| compound | symmetry | theory | result |
|---|---|---|---|
| CeCdPa2O8 | I-4m2 | DFT-r2SCAN | average QTAIM atomic volume of Ce 14.9 Å^3; average QTAIM atomic volume of Cd 13.5 Å^3; average QTAIM atomic volume of Pa 15.0 Å^3; average QTAIM atomic volume of O 12.3 Å^3 |
| Ti2VMo6 | C2/m | DFT-r2SCAN | average QTAIM atomic volume of Ti 10.3 Å^3; average QTAIM atomic volume of V 12.0 Å^3; average QTAIM atomic volume of Mo 17.6 Å^3 |